DFT results

Electrons in Ag3AsO4 (space group R3c) was studied in HSE06 with spin–orbit coupling, where its Seebeck coefficient at 600 K (doping 1e+18 per cm³) equals -454 μV/K, its Seebeck coefficient at 600 K (doping 1e+19 per cm³) equals -260 μV/K and its Seebeck coefficient at 600 K (doping 1e+20 per cm³) equals -97 μV/K. Ge₂MgMnO₆ (space group C2/c) was studied in r2SCAN+U (remark: without LO-TO splitting), where its highest zone-center phonon frequency equals 837 cm-1. Within HSE06 with spin–orbit coupling, negative charge carriers (e⁻) in C₃N₆Y₂ (space group C2/m) is found to have a Seebeck coefficient at 900 K (doping 1e+18 per cm³) of -684 μV/K, a Seebeck coefficient at 900 K (doping 1e+19 per cm³) of -486 μV/K, a Seebeck coefficient at 900 K (doping 1e+20 per cm³) of -287 μV/K and a Seebeck coefficient at 900 K (doping 1e+21 per cm³) of -94 μV/K. Within r2SCAN with spin–orbit coupling, negative charge carriers (e⁻) in B₂Ca₂O₇Si (space group P4̄2₁m) is found to have a Seebeck coefficient at 600 K (doping 1e+18 per cm³) of -520 μV/K, a Seebeck coefficient at 600 K (doping 1e+19 per cm³) of -324 μV/K, a Seebeck coefficient at 600 K (doping 1e+20 per cm³) of -146 μV/K and a Seebeck coefficient at 600 K (doping 1e+21 per cm³) of -49 μV/K. Within r2SCAN+rVV10, S₂TeY₂ (space group Immm) (at 300 K) is found to have a median free path (heat carriers) of 22 nm, a median speed (heat carriers) of 2.4 km/s and a median lifetime (heat carriers) of 9.6 ps. Cl₃Y₂ (space group C2/m) (at 300 K) was studied in r2SCAN+rVV10, where its median speed (heat carriers along the worst direction) equals 1.5 km/s and its median lifetime (heat carriers along the worst direction) equals 15 ps. Hole transport in BaCa₂O₈V₂ (space group R3̄) was studied in r2SCAN with spin–orbit coupling (remark: The holes are so heavy that they may hop rather than move in bands, which the calculation assumes), where its highest power factor over relaxation time (300 K) equals 23 ×10¹⁰ W/(m K² s), its highest power factor over relaxation time (600 K) equals 25 ×10¹⁰ W/(m K² s) and its highest power factor over relaxation time (900 K) equals 24 ×10¹⁰ W/(m K² s). Hole transport in NiP (space group Pbca) was studied in HSE06 with spin–orbit coupling, where its highest power factor over relaxation time (600 K) equals 0.066 ×10¹⁰ W/(m K² s) and its highest power factor over relaxation time (900 K) equals 0.24 ×10¹⁰ W/(m K² s). Within r2SCAN+rVV10, GeSe₂Sr (space group C2/c) (remark: without LO-TO splitting) is found to have a highest zone-center phonon frequency of 196 cm-1. Within r2SCAN, AuBa₂O₆Sc (space group Fm3̄m) is found to have a static dielectric constant of 22.9. Within r2SCAN, F₆MgSn (space group R3̄) (at 300 K) is found to have a lattice thermal conductivity within one 100 nm grain (a) of 4.4 W/(m K), a lattice thermal conductivity within one 100 nm grain (b) of 4.4 W/(m K) and a lattice thermal conductivity within one 100 nm grain (c) of 5.8 W/(m K). Within r2SCAN with spin–orbit coupling, hole transport in O₅SrTi₂ (space group Cmcm) is found to have a Seebeck coefficient at 600 K (doping 1e+18 per cm³) of 704 μV/K, a Seebeck coefficient at 600 K (doping 1e+19 per cm³) of 506 μV/K, a Seebeck coefficient at 600 K (doping 1e+20 per cm³) of 308 μV/K and a Seebeck coefficient at 600 K (doping 1e+21 per cm³) of 125 μV/K. CaLaCrTiO6 (space group Pc) was studied in r2SCAN+U and HSE06, where its elastic constant (C11) equals 329 GPa, its elastic constant (C12) equals 136 GPa, its elastic constant (C13) equals 130 GPa, its elastic constant (C22) equals 304 GPa, its elastic constant (C23) equals 111 GPa and its elastic constant (C33) equals 335 GPa. Negative charge carriers (e⁻) in Ag₃O₄P (space group I4̄2m) was studied in r2SCAN with spin–orbit coupling (remark: The undoped crystal's own electrons and holes change the coefficient by 10 μV/K or more up to 10¹⁸ per cm³ at 600 K and up to 10¹⁹ at 900 K, and the second set's often at heavier doping and lower temperature too. Those values hang on the gap, and on giving electrons and holes the same relaxation time. r2SCAN usually makes a gap too narrow. HSE06 gives these bands a gap of 1.64 eV), where its Seebeck coefficient at 900 K (doping 1e+18 per cm³) equals -172 μV/K, its Seebeck coefficient at 900 K (doping 1e+19 per cm³) equals -205 μV/K and its Seebeck coefficient at 900 K (doping 1e+20 per cm³) equals -144 μV/K. Electrons in YGaO3 (space group C2/c) was studied in r2SCAN with spin–orbit coupling, where its Seebeck coefficient at 900 K (doping 1e+18 per cm³) equals -529 μV/K, its Seebeck coefficient at 900 K (doping 1e+19 per cm³) equals -332 μV/K and its Seebeck coefficient at 900 K (doping 1e+20 per cm³) equals -152 μV/K. Ni₃O₈Zn₂ (space group C2/m) (at 600 K) was studied in r2SCAN+U, where its frequency below which heat is carried in 100 nm grains (50%) equals 89 cm-1 and its frequency below which heat is carried in 100 nm grains (90%) equals 321 cm-1.